Relaxed structures from a DFT study of Sb on Si's site next to interstitial Si in Si (Fd-3m)

They can include metastable forms and reference structures, such as a clean host or a free molecule. Learned potentials proposed many of the starting structures, and made any amorphous part.

A periodic cell (SbSi216, net moment 1 μB), relaxed in HSE06:
217
Lattice="16.3327 0 0 0 0 16.3327 0 -16.3327 0" pbc="T T T"
Si 0.684 -15.653 0.692
Si 6.151 -15.65 0.706
Si 11.561 -15.657 0.687
Si 3.408 -12.925 0.692
Si 8.849 -12.928 0.681
Si 14.291 -12.927 0.688
Si 0.686 -10.195 0.698
Si 6.127 -10.206 0.682
Si 11.569 -10.206 0.68
Si 3.406 -7.482 0.683
Si 8.848 -7.485 0.68
Si 14.29 -7.499 0.697
Si 0.68 -4.773 0.689
Si 6.127 -4.764 0.682
Si 11.568 -4.766 0.68
Si 3.409 -2.046 0.69
Si 8.852 -2.046 0.678
Si 14.29 -2.048 0.68
Si 4.768 -14.294 2.049
Si 10.203 -14.292 2.042
Si 15.651 -14.291 2.046
Si 2.044 -11.567 2.048
Si 7.487 -11.568 2.042
Si 12.927 -11.564 2.041
Si 4.766 -8.846 2.041
Si 10.208 -8.846 2.042
Si 2.044 -6.126 2.045
Si 7.487 -6.126 2.042
Si 12.93 -6.126 2.042
Si 4.766 -3.409 2.047
Si 10.208 -3.408 2.039
Si 15.652 -3.407 2.044
Si 2.044 -0.686 2.049
Si 7.493 -0.688 2.047
Si 12.929 -0.684 2.041
Si 15.65 -8.854 2.051
Si 3.404 -15.655 3.408
Si 8.837 -15.653 3.391
Si 14.287 -15.653 3.403
Si 0.68 -12.929 3.403
Si 6.126 -12.928 3.404
Si 11.567 -12.925 3.395
Si 3.406 -10.206 3.402
Si 8.847 -10.207 3.402
Si 14.288 -10.21 3.403
Si 0.68 -7.493 3.39
Si 6.126 -7.485 3.403
Si 11.568 -7.485 3.403
Si 3.404 -4.765 3.407
Si 8.848 -4.765 3.402
Si 14.289 -4.767 3.402
Si 0.679 -2.046 3.407
Si 6.124 -2.046 3.407
Si 11.565 -2.046 3.398
Si 15.649 -6.148 4.741
Si 10.179 -0.687 4.734
Si 2.041 -14.29 4.763
Si 7.488 -14.292 4.758
Si 12.921 -14.286 4.753
Si 4.767 -11.566 4.762
Si 10.206 -11.57 4.761
Si 15.649 -11.566 4.757
Si 2.044 -8.841 4.752
Si 7.487 -8.846 4.763
Si 12.927 -8.849 4.761
Si 4.763 -6.127 4.765
Si 10.21 -6.123 4.765
Si 2.035 -3.414 4.767
Si 7.485 -3.408 4.763
Si 12.931 -3.4 4.76
Si 4.757 -0.689 4.772
Si 15.643 -0.688 4.762
Si 6.133 -15.657 6.115
Si 0.67 -15.649 6.115
Si 11.51 -15.638 6.065
Si 3.404 -12.926 6.119
Si 8.841 -12.925 6.122
Si 14.284 -12.92 6.112
Si 0.677 -10.192 6.105
Si 6.125 -10.206 6.124
Si 11.566 -10.209 6.12
Si 3.405 -7.493 6.121
Si 8.848 -7.485 6.123
Si 14.287 -7.488 6.118
Si 0.676 -4.805 6.095
Si 6.125 -4.766 6.123
Si 11.57 -4.76 6.125
Si 3.391 -2.052 6.137
Si 8.843 -2.046 6.12
Si 14.273 -2.028 6.128
Si 15.632 -3.441 7.446
Si 12.866 -0.635 7.421
Si 4.784 -14.283 7.467
Si 10.198 -14.286 7.476
Si 15.66 -14.266 7.464
Si 7.486 -11.564 7.482
Si 12.927 -11.567 7.482
Si 2.052 -11.534 7.458
Si 4.771 -8.844 7.483
Si 10.206 -8.849 7.482
Si 15.651 -8.844 7.479
Si 2.045 -6.138 7.473
Si 7.487 -6.126 7.484
Si 12.928 -6.131 7.482
Si 4.764 -3.414 7.489
Si 10.205 -3.4 7.485
Si 2.037 -0.654 7.483
Si 7.486 -0.684 7.484
Si 3.443 -15.658 8.824
Si 8.848 -15.653 8.842
Si 14.211 -15.564 8.766
Si 0.67 -12.87 8.802
Si 6.133 -12.927 8.846
Si 11.557 -12.92 8.839
Si 3.412 -10.199 8.846
Si 8.848 -10.21 8.843
Si 14.285 -10.201 8.84
Si 0.684 -7.489 8.841
Si 6.142 -7.499 8.845
Si 11.563 -7.488 8.842
Si 3.437 -4.816 8.837
Si 8.847 -4.767 8.843
Si 14.29 -4.783 8.845
Si 0.733 -2.13 8.763
Si 6.125 -2.048 8.845
Si 11.574 -2.028 8.827
Si 14.789 -1.376 9.344
Si 2.185 -14.123 10.071
Si 7.491 -14.291 10.205
Si 12.909 -14.266 10.215
Si 10.202 -11.566 10.204
Si 4.796 -11.541 10.205
Si 15.654 -11.545 10.209
Si 7.496 -8.854 10.205
Si 2.048 -8.841 10.206
Si 12.925 -8.844 10.206
Si 4.79 -6.151 10.209
Si 10.186 -6.148 10.204
Si 15.65 -6.143 10.205
Si 2.077 -3.454 10.205
Si 7.489 -3.407 10.207
Si 12.891 -3.442 10.187
Si 4.775 -0.684 10.217
Si 10.207 -0.688 10.197
Si 0.201 -1.56 11.088
Si 6.137 -15.653 11.572
Si 11.56 -15.649 11.557
Sb 0.745 -15.511 11.632
Si 3.455 -12.878 11.588
Si 8.849 -12.929 11.568
Si 14.247 -12.87 11.557
Si 0.684 -10.192 11.571
Si 6.144 -10.196 11.574
Si 11.55 -10.192 11.564
Si 3.412 -7.489 11.571
Si 8.836 -7.493 11.568
Si 14.286 -7.489 11.572
Si 0.681 -4.791 11.568
Si 6.134 -4.773 11.567
Si 11.54 -4.806 11.563
Si 3.419 -2.058 11.566
Si 14.208 -2.13 11.62
Si 8.853 -2.046 11.566
Si 4.785 -14.29 12.937
Si 10.209 -14.29 12.929
Si 2.044 -11.55 12.932
Si 7.494 -11.567 12.931
Si 12.904 -11.534 12.94
Si 4.771 -8.846 12.933
Si 10.197 -8.841 12.931
Si 15.651 -8.841 12.936
Si 2.046 -6.134 12.934
Si 7.49 -6.126 12.931
Si 12.919 -6.138 12.932
Si 4.781 -3.413 12.932
Si 10.212 -3.414 12.922
Si 7.494 -0.686 12.931
Si 12.928 -0.654 12.925
Si 15.65 -3.453 12.964
Si 15.516 -14.123 13.073
Si 2.192 -0.732 13.079
Si 8.854 -15.655 14.291
Si 14.269 -15.658 14.33
Si 0.701 -12.878 14.343
Si 6.138 -12.925 14.296
Si 11.565 -12.926 14.291
Si 3.412 -10.204 14.299
Si 8.847 -10.206 14.293
Si 14.291 -10.199 14.299
Si 0.684 -7.489 14.299
Si 6.128 -7.482 14.294
Si 11.566 -7.493 14.292
Si 3.404 -4.764 14.291
Si 8.852 -4.765 14.291
Si 14.282 -4.816 14.325
Si 0.679 -2.058 14.307
Si 11.582 -2.052 14.279
Si 6.136 -2.046 14.296
Si 3.488 -15.633 14.375
Si 10.217 -0.689 15.645
Si 2.049 -14.29 15.673
Si 7.494 -14.294 15.655
Si 12.913 -14.283 15.671
Si 4.769 -11.571 15.656
Si 10.207 -11.566 15.654
Si 15.65 -11.541 15.683
Si 2.046 -8.846 15.659
Si 7.487 -8.846 15.653
Si 12.928 -8.844 15.658
Si 15.654 -6.151 15.677
Si 4.765 -6.123 15.653
Si 10.21 -6.127 15.651
Si 2.044 -3.413 15.668
Si 7.492 -3.409 15.654
Si 12.935 -3.414 15.651
Si 4.813 -0.691 15.701
Si 15.662 -0.684 15.663

A periodic cell (SbSi216, charge -1), relaxed in HSE06:
217
Lattice="16.3327 0 0 0 0 16.3327 0 -16.3327 0" pbc="T T T"
Si 0.682 -15.656 0.677
Si 6.16 -15.664 0.715
Si 11.583 -15.652 0.668
Si 3.411 -12.927 0.687
Si 8.853 -12.945 0.698
Si 14.294 -12.938 0.675
Si 0.687 -10.19 0.692
Si 6.132 -10.212 0.687
Si 11.569 -10.23 0.696
Si 3.409 -7.486 0.688
Si 8.849 -7.487 0.683
Si 14.29 -7.481 0.679
Si 0.676 -4.805 0.714
Si 6.124 -4.762 0.679
Si 11.574 -4.75 0.673
Si 3.391 -2.048 0.673
Si 8.853 -2.039 0.672
Si 14.305 -2.032 0.653
Si 4.772 -14.299 2.048
Si 15.654 -14.296 2.041
Si 2.047 -11.565 2.042
Si 7.491 -11.579 2.046
Si 4.769 -8.852 2.044
Si 10.206 -8.859 2.041
Si 15.65 -8.844 2.032
Si 7.485 -6.126 2.04
Si 12.925 -6.132 2.021
Si 4.763 -3.397 2.035
Si 10.204 -3.397 2.036
Si 15.653 -3.4 2.032
Si 2.041 -0.684 2.043
Si 12.941 -0.684 2.032
Si 10.225 -14.308 2.056
Si 12.932 -11.595 2.055
Si 2.048 -6.137 2.056
Si 7.527 -0.685 2.082
Si 3.399 -15.652 3.409
Si 14.298 -15.662 3.408
Si 11.584 -12.962 3.434
Si 0.681 -12.926 3.397
Si 6.143 -12.945 3.408
Si 3.415 -10.217 3.403
Si 8.852 -10.22 3.407
Si 14.29 -10.206 3.388
Si 0.685 -7.5 3.377
Si 6.128 -7.487 3.404
Si 11.565 -7.49 3.39
Si 3.407 -4.757 3.401
Si 8.843 -4.761 3.398
Si 14.295 -4.792 3.364
Si 0.677 -2.042 3.409
Si 6.117 -2.039 3.407
Si 11.573 -2.044 3.395
Si 8.906 -15.671 3.461
Si 15.661 -11.547 4.747
Si 12.925 -8.851 4.75
Si 2.058 -8.823 4.727
Si 15.651 -6.16 4.722
Si 12.911 -3.464 4.699
Si 2.03 -14.288 4.766
Si 7.501 -14.308 4.78
Si 12.96 -14.317 4.81
Si 4.778 -11.585 4.76
Si 10.213 -11.585 4.768
Si 7.486 -8.859 4.761
Si 4.771 -6.115 4.76
Si 10.197 -6.139 4.752
Si 2.038 -3.41 4.766
Si 7.481 -3.397 4.759
Si 4.748 -0.684 4.78
Si 10.294 -0.686 4.849
Si 15.637 -0.698 4.78
Si 14.297 -2.176 6.047
Si 6.113 -15.652 6.138
Si 0.66 -15.639 6.135
Si 8.879 -12.962 6.139
Si 3.404 -12.925 6.122
Si 14.299 -12.887 6.12
Si 6.141 -10.23 6.124
Si 11.562 -10.203 6.117
Si 0.683 -10.143 6.069
Si 3.425 -7.496 6.11
Si 8.835 -7.49 6.12
Si 14.28 -7.484 6.105
Si 0.703 -4.848 6.071
Si 11.552 -4.782 6.107
Si 6.118 -4.75 6.129
Si 8.84 -2.044 6.128
Si 3.368 -2.034 6.151
Si 11.718 -15.71 6.273
Si 2.112 -11.418 7.392
Si 15.677 -3.512 7.399
Si 4.737 -14.303 7.507
Si 10.255 -14.317 7.515
Si 15.748 -14.137 7.462
Si 7.5 -11.595 7.487
Si 12.931 -11.541 7.486
Si 10.195 -8.851 7.48
Si 4.8 -8.837 7.473
Si 15.65 -8.826 7.468
Si 2.062 -6.153 7.469
Si 7.467 -6.132 7.48
Si 12.916 -6.133 7.471
Si 10.145 -3.464 7.466
Si 4.743 -3.402 7.496
Si 1.984 -0.672 7.511
Si 7.477 -0.684 7.496
Si 13.019 -0.969 7.574
Si 0.769 -12.704 8.731
Si 6.121 -12.938 8.848
Si 3.443 -10.156 8.843
Si 8.833 -10.206 8.845
Si 14.286 -10.171 8.841
Si 0.679 -7.479 8.837
Si 6.124 -7.481 8.845
Si 11.55 -7.484 8.835
Si 3.379 -4.771 8.846
Si 8.81 -4.792 8.85
Si 14.272 -4.78 8.827
Si 0.536 -2.019 8.785
Si 3.347 -15.651 8.883
Si 8.854 -15.662 8.853
Si 11.565 -12.887 8.853
Si 11.492 -2.176 8.852
Si 6.098 -2.032 8.86
Si 14.72 -0.976 9.274
Si 14.855 -15.042 9.41
Si 2.123 -14.034 10.089
Si 7.486 -14.296 10.209
Si 4.795 -11.533 10.204
Si 10.192 -11.547 10.216
Si 15.649 -11.516 10.204
Si 2.049 -8.825 10.203
Si 7.478 -8.844 10.204
Si 12.913 -8.826 10.205
Si 10.167 -6.16 10.206
Si 4.762 -6.121 10.199
Si 15.641 -6.127 10.196
Si 12.844 -3.512 10.232
Si 1.974 -3.38 10.156
Si 7.477 -3.4 10.208
Si 4.728 -0.68 10.237
Si 10.226 -0.698 10.192
Si 12.907 -14.137 10.303
Si 0.161 -14.725 11.049
Si 14.23 -2.018 11.423
Sb 0.535 -0.767 11.422
Si 11.58 -15.639 11.548
Si 0.662 -4.758 11.549
Si 6.122 -15.656 11.569
Si 8.842 -12.926 11.568
Si 3.444 -12.849 11.589
Si 0.682 -10.173 11.57
Si 6.137 -10.19 11.575
Si 11.514 -10.142 11.571
Si 3.402 -7.467 11.571
Si 8.822 -7.5 11.573
Si 14.282 -7.479 11.567
Si 6.16 -4.805 11.564
Si 11.516 -4.848 11.591
Si 3.449 -2.136 11.58
Si 8.854 -2.042 11.565
Si 14.176 -12.704 11.656
Si 4.775 -14.272 12.921
Si 10.211 -14.288 12.918
Si 7.487 -11.565 12.935
Si 2.05 -11.519 12.937
Si 4.768 -8.83 12.929
Si 10.172 -8.823 12.946
Si 15.648 -8.825 12.937
Si 2.033 -6.104 12.921
Si 7.501 -6.137 12.935
Si 4.812 -3.474 12.918
Si 10.211 -3.41 12.926
Si 15.601 -3.38 12.861
Si 7.488 -0.684 12.929
Si 12.956 -0.672 12.872
Si 15.534 -14.034 13.011
Si 12.837 -11.418 12.999
Si 12.914 -6.153 12.95
Si 2.285 -0.895 13.173
Si 14.328 -15.651 14.235
Si 8.854 -15.652 14.286
Si 3.455 -15.604 14.343
Si 6.133 -12.927 14.299
Si 11.567 -12.925 14.292
Si 0.701 -12.849 14.331
Si 3.415 -10.182 14.302
Si 8.848 -10.217 14.303
Si 14.288 -10.156 14.33
Si 0.683 -7.467 14.29
Si 6.134 -7.486 14.297
Si 11.555 -7.496 14.313
Si 3.408 -4.777 14.296
Si 8.846 -4.757 14.294
Si 14.291 -4.771 14.267
Si 0.692 -2.136 14.337
Si 6.118 -2.048 14.279
Si 11.596 -2.034 14.256
Si 12.952 -14.303 15.624
Si 15.644 -6.121 15.65
Si 12.941 -3.402 15.631
Si 10.225 -0.684 15.635
Si 15.682 -0.68 15.616
Si 2.034 -14.272 15.663
Si 7.493 -14.299 15.66
Si 4.767 -11.565 15.655
Si 10.205 -11.585 15.666
Si 15.649 -11.533 15.683
Si 7.489 -8.852 15.657
Si 2.042 -8.83 15.656
Si 12.918 -8.837 15.688
Si 4.768 -6.132 15.655
Si 10.205 -6.115 15.659
Si 2.03 -3.474 15.7
Si 7.48 -3.397 15.65
Si 4.792 -0.679 15.679
